DFT results

Crystal  Symmetry  Case  Method  Bond angle θ(B-F-Si) [deg]
4H-carborundum  P6<sub>3</sub>mc  B<sub>C</sub>-F<sub>i</sub> complex, 4H polytype, charge 0, Cs symmetry, atom: the defect's F, with 1 B and 1 Si as neighbours  DFT-r2SCAN  145